* amorphous gallium zinc oxide with an atomic Ga:Zn ratio of 2:1, O atom (bonded to 1 Ga and 2 Zn; 3.00 Å from the defect) at an O vacancy holding two H (charge +2; as one H on metal and a hydroxyl; the missing O was bonded to 3 Ga; nearest metals Ga at 1.6 Å, Ga at 2.0 Å, Ga at 2.3 Å, Zn at 3.1 Å and Ga at 3.2 Å): HSE06 on r2SCAN geometries (remark: such values missed their lab check; a learned potential made the glass) ¹⁷O QCC (C_Q) 5.81 MHz
* B-niobium pentoxide in C2/c, point defect Mo_i: DD-RSH-CAM shortest Mo–O bond length, q = +6 1.74 Å, shortest Mo–O bond length, q = +3 2.03 Å, shortest Mo–O bond length, q = +1 2.04 Å, shortest Mo–O bond length, q = 0 2.08 Å
* aqueous cleavage of the Ge-H bond of GeH(GeH3)2-H (a cluster model of germanium) by water (helped by ethylenediamine), with 3 extra explicit water molecules and 1 M etchant, via an associative route: ωB97M-V/SMD//B3LYP-D4 (remark: this method missed its lab check; no saddle was found, so a constrained structure stands in for it) ΔG‡(TS2) with respect to the separated reactants for Ge–H bond scission at 25 °C 148.6 kJ/mol
* beta-gallium oxide in C2/m, point defect Mg_Ga, charge 0, spin 1/2, on the Ga site with 6 O at a mean 2.00 Å, about C1 symmetry, nucleus: Ga with 4 O at 1.81 to 1.86 Å, 3.29 Å from the atom with the most spin: HSE06 ⁶⁹Ga quadrupole coupling constant 18.0 MHz, electric field gradient asymmetry parameter 0.29, site spin magnetisation (Voronoi-cell integration) -0.002 electrons, p contribution to the site's PAW-sphere spin magnetisation -0.001 electrons